DFT results

| crystal | functional | remark | distance to the closest H atom at the energetically most favorable site [Å] | adsorption height at the most stable site, measured from the clean surface's topmost atom [Å] | absolute Hirshfeld spin moment of the adatom at its most stable site [μ_B] |
|---|---|---|---|---|---|
| a single Au adatom on Si(111), with one H on each top Si atom | r2SCAN+rVV10 | it has partly or wholly broken a bond of the surface | 1.61 | 0.37 | 0.21 |